Simulation summary

Q: What does r²SCAN+U+rVV10 give for WSeF2 in Cmcm?
A: The maximum local magnetic moment is 1.42 μB, the J<sub>s</sub> is 0.00 T and the energy by which FM order is favored over the best competing order is -60 meV per magnetic atom.

Q: What does r²SCAN+rVV10 give for Ga1 Ge1 Po1 in R-3m?
A: The formation enthalpy is -0.15 eV per atom.

Task: estimate the DFT (r2SCAN) result for Cr1 Ge2 V1 in P2<sub>1</sub>/c.
Answer: formation enthalpy -0.14 eV per atom

Task: estimate the DFT (r2SCAN) result for Ge3 K2 Li1 Rb1 Si1(001) in Pmn2<sub>1</sub>.
Answer: surface formation energy 0.31 J/m2

Task: estimate the r²SCAN+rVV10 result for As2 Sb4 Te3 in P-1.
Answer: calculated density 6.18 g cm⁻³, energy above the convex hull of competing phases 13 meV/atom, atomization energy per atom 2.82 eV per atom and N(E<sub>F</sub>) 0.03 per eV per atom

Task: estimate the DFT (r2SCAN) result for MnAlSi2 in P42/mnm.
Answer: mean atomic volume 13.9 Å³ per atom

Task: estimate the DFT (r2SCAN) result for Ni4 S2 Sc1(221) in P4<sub>2</sub>/mnm (spin polarization neglected).
Answer: surface formation energy 1.09 J/m2

Q: What does DFT (r2SCAN) give for the (01-12) surface of Fe8Al in R-3?
A: The surface formation energy is 2.50 J/m2.